According to transition-state theory on ωB97M-V//r²SCAN+rVV10, H2 adsorbed on Si(100)-(2×1), with one H on each dimer atom, carrying the product of Si-H* + Ru(cymene)(chd) → Si-Ru(cymene)(chd·H)* (1.18 nm² cell, gas at 10 Pa) (remark: not checked against measurements; the precursor's own reaction is doubtful) has a log10(θ) at adsorption-desorption equilibrium for the intact molecule, 250 °C, reactions ignored of -6.7.